In2Ga3Al2N7 (Cm)
functional: HSE06
formation energy from the elements: -0.58 eV/atom